Calculated properties

[optB88-vdW//rev-vdW-DF2] conversion of adsorbed CH3CH2C(C)O and adsorbed oxygen into adsorbed CH3CHC(C)O and adsorbed OH on Ru(10-15) (remark: the same calculation in rev-vdW-DF2 missed its lab check): activation barrier from the separately adsorbed reactants = 1.34 eV
[r2SCAN+rVV10//rev-vdW-DF2] reaction Mo(PhEt)2* + O* → Mo(cyclo[C(CHCH3)CHCHCHCHCH])(PhEt)* + OH* on Mo(110) precovered with 9.1 O per nm², 1.75 nm² cell, PhEt: ethylbenzene (remark: the same calculation in rev-vdW-DF2 missed its lab check on clean surfaces' barriers; includes a transfer of charge that depends on the cell, and is probably overstated): activation barrier from the separately adsorbed reactants = 2.23 eV
[r2SCAN+rVV10//rev-vdW-DF2] reaction Rh(acac)3* + H* → Rh(acac)2* + Hacac* on Rh(211), Hacac: acetylacetone (enol), acac: acetylacetonate (remark: the same calculation in rev-vdW-DF2 missed its lab check; the energy of spin polarization is rev-vdW-DF2's; the saddle is only one stage's, and another may be higher; DFT didn't follow the whole path; the slab's lower magnetic state isn't used): activation barrier from the separately adsorbed reactants = 1.63 eV